Simulation summary

Pb2SnNb3O9 in P-3m1, +0.8% biaxial strain in the (0001) plane by DFT-PBEsol → density of states within about 0.4 eV of the Fermi energy 0.350 states/eV per atom, E_strained − E_unstrained 0.227 meV/atom, average in-plane stress (tensile positive) 0.722 GPa
Pb4Sn2C3Ge3 in P3m1 by SCAN → density of states within about 0.4 eV of the Fermi energy 0.305 states/eV per atom
NbTi2MoS8 in P-6m2, -0.8% uniaxial strain along [11-20] by GFN1-xTB (tight binding) → density of states within about 0.4 eV of the Fermi energy 0.607 states/eV per atom, E_strained − E_unstrained 0.322 meV/atom, σ (uniaxial, tension positive) -0.949 GPa
Mn2PBr in P-6m2 by DFT-PBE → density of states within about 0.4 eV of the Fermi energy 0.684 states/eV per atom, near-EF spin polarization -46.90 %, maximum local spin moment 4.261 μB
Pb3Si4C3Ge4 in R3m by r2SCAN+rVV10 → density of states within about 0.4 eV of the Fermi energy 0.257 states/eV per atom
Fe8Co7Pt in P4/mmm by DFT-PBE → density of states within about 0.4 eV of the Fermi energy 0.764 states/eV per atom, near-EF spin polarization -59.86 %, maximum local spin moment 2.885 μB
Ti2ZrHfSe8 in Pmm2, +2% equibiaxial strain in (001), other strain components zero by DFT-PBEsol (remark: doubtful: the average over energy may be far from the value at the Fermi level itself, and can even change the other way) → density of states within about 0.4 eV of the Fermi energy 0.328 states/eV per atom
CoCuNb2 in P4/mmm by DFT (r2SCAN) → density of states within about 0.4 eV of the Fermi energy 0.759 states/eV per atom, maximum local spin moment 1.468 μB
MoSiC2 in P3m1, P3m1 ordering, 38% unlike pairs by DFT-PBEsol → density of states within about 0.4 eV of the Fermi energy 0.428 states/eV per atom
SiFe2Al in Fm-3m by DFT-PBE (remark: doubtful) → density of states within about 0.4 eV of the Fermi energy 0.653 states/eV per atom
Ti8CN3 in C222, (001) in-plane biaxial strain of +1.2% by DFT (LDA) → density of states within about 0.4 eV of the Fermi energy 0.504 states/eV per atom, E_strained − E_unstrained 3.341 meV/atom, average in-plane stress (tensile positive) 3.652 GPa
Ni2CoSi6 in I4/mmm by revPBE → density of states within about 0.4 eV of the Fermi energy 0.153 states/eV per atom
V8N5 in Cmmm by optB86b-vdW → density of states within about 0.4 eV of the Fermi energy 0.777 states/eV per atom
Zn2Ti in P63/mmc, at the lattice parameters of TiMn2 by DFT (LDA) → density of states within about 0.4 eV of the Fermi energy 0.891 states/eV per atom, near-EF spin polarization -10.98 %, maximum local spin moment 0.622 μB
Ru9MoNb2 in P4/mmm, external pressure of 2 GPa by DFT (r2SCAN) → density of states within about 0.4 eV of the Fermi energy 0.983 states/eV per atom
MoNbN2 in P-6 by DFT-PBE → density of states within about 0.4 eV of the Fermi energy 0.528 states/eV per atom
NiCo6Fe2Si3 in I4/mmm by WC → density of states within about 0.4 eV of the Fermi energy 0.872 states/eV per atom, near-EF spin polarization -44.65 %, maximum local spin moment 2.668 μB
Ni3PtSi4 in Pm by PW91 → density of states within about 0.4 eV of the Fermi energy 0.272 states/eV per atom
MoCr2N3 in P-62c by BLYP → density of states within about 0.4 eV of the Fermi energy 0.717 states/eV per atom, near-EF spin polarization 14.26 %, maximum local spin moment 0.829 μB
Nb2S3Se in P-6m2 by GFN1-xTB (tight binding) → density of states within about 0.4 eV of the Fermi energy 1.026 states/eV per atom
Co9NbTaTi in P4mm by DFT (r2SCAN) → density of states within about 0.4 eV of the Fermi energy 0.905 states/eV per atom
W3Ta2ZrC6 in Cm, uniaxially strained by -1.6% along [010] by DFT-PBE → density of states within about 0.4 eV of the Fermi energy 0.370 states/eV per atom, E_strained − E_unstrained 3.784 meV/atom, σ (uniaxial, tension positive) -6.812 GPa
arsenolamprite (As), external pressure of 2 GPa by r2SCAN+rVV10 → density of states within about 0.4 eV of the Fermi energy 0.107 states/eV per atom
NbTaO4 in P21/c, uniaxially strained by -1.5% along [100] by DFT-PBE → density of states within about 0.4 eV of the Fermi energy 0.428 states/eV per atom
WNbTaC3 in P-6 by DFT-PBE (remark: doubtful) → density of states within about 0.4 eV of the Fermi energy 0.462 states/eV per atom
AlPtNb6 in P-4m2 by vdW-DF-C09 → density of states within about 0.4 eV of the Fermi energy 0.998 states/eV per atom
MoSnTi2S8 in C2/m, +5.4% shear, axes [010] and [100] by DFT-PBE → density of states within about 0.4 eV of the Fermi energy 0.407 states/eV per atom
Bi2Se in P-3m1, +3% equibiaxial strain in (10-10), other strain components zero by revPBE (remark: doubtful) → density of states within about 0.4 eV of the Fermi energy 0.485 states/eV per atom
Mo2Pt4NiSi5 in Pm, -2% uniaxial strain along [001] by DFT (r2SCAN) → density of states within about 0.4 eV of the Fermi energy 0.447 states/eV per atom, E_strained − E_unstrained 3.713 meV/atom, σ (uniaxial, tension positive) -3.970 GPa
MoW2TiS8 in Pmm2 by GFN1-xTB (tight binding) → density of states within about 0.4 eV of the Fermi energy 0.363 states/eV per atom, G_Hill 26.17 GPa, VRH-averaged elastic modulus E 67.86 GPa
GeBiGa3Te7 in P3m1 by LAK → density of states within about 0.4 eV of the Fermi energy 0.268 states/eV per atom
Pt2SSe3 in P21/m, uniaxially strained by -1% along [001] by DFT (LDA) → density of states within about 0.4 eV of the Fermi energy 0.234 states/eV per atom